First-principles data

zinc-blende AlP in F-43m, cubic, +2.4% biaxial strain in the (110) plane, other dimensions held by GW (G0W0@PBE) => calculated minimum direct band gap 3.378 eV [measured: unstrained AlP (F-43m): smallest direct gap 3.6 eV (298 K)]
NbSi2Ti in Pmmm, orthorhombic, +1.5% uniaxial strain along [010] by LDA => DOS within ~0.2 eV of EF 0.596 states/eV per atom, Fermi velocity averaged over the Fermi surface 4.541 10⁵ m/s, strain energy per atom 1.314 meV per atom, stress along the uniaxial loading direction (positive for tension) 1.825 GPa
HfSi8Ti2Zr in Amm2, orthorhombic, +1% biaxial strain in the (001) plane by PET-OMat-S (machine-learned potential) => cell volume per atom 15.7 Å3/atom
Ca2LiNi7 in P-4m2, tetragonal by PBE => net spin moment 0.23 μ_B/atom
ordered Cd0.5Zn0.5Cl2, nanosheet by HSE06@PBE => valence band maximum below the vacuum level 8.87 eV
O4ScTa in P-4m2, tetragonal by PBEsol => cell volume per atom 10.4 Å3/atom
anduoite (As2Ru) by LDA => GH 118.8 GPa, E_Hill 291.4 GPa, VRH Poisson's ratio 0.226, speed of sound (longitudinal, polycrystalline) 6.286 km s⁻¹, transverse acoustic velocity vT in polycrystalline form 3.740 km s⁻¹
AsBiSe2Te in R3m, rhombohedral by PBEsol => directional harmonic mean hole mass ⟨1/mh*⟩⁻¹ 0.161 mₑ